Calculated properties

At the RPBE on rescaled r²SCAN geometries level, decohesion between adjacent (0001) planes in hexagonal MoSi2 (No. 180) (C40 structure, cleaved between layers 2.19 Å apart, both surfaces terminated by Mo and Si) (remark: not checked against measurements; treated as a metal, though r2SCAN gives it a small gap) shows a relaxed work of separation (both faces together, in the 1×1 cell) of 3.72 J/m², a rigid work of separation (both faces together, unrelaxed) of 4.09 J/m² and a peak traction (in rigid separation, estimated at r2SCAN's peak opening) of 32.6 GPa. At the RPBE + harmonic transition-state theory on rescaled r²SCAN geometries and vibrations level, Ar migration by the interstitial mechanism in Al (Fm-3m) (at rest Ar takes a site of Al and pushes that atom out) (remark: not checked against measurements; the small cell strains the interstitial, raising its energy; the small cell strains the saddle, raising its energy; most of the impurity would be trapped at vacancies, so a measured diffusivity would be lower; reaching this path from the most stable site may cost more) shows a log10 of the diffusivity in m²/s (100 °C) of -17.3, a log10 of the diffusivity in m²/s (400 °C) of -12.7, a log10 of the diffusivity in m²/s (800 °C) of -10.6, an activation energy of diffusion (Arrhenius slope at 400 °C) of 0.76 eV and a log10 of the diffusion prefactor D0 in m²/s (400 °C) of -7.1.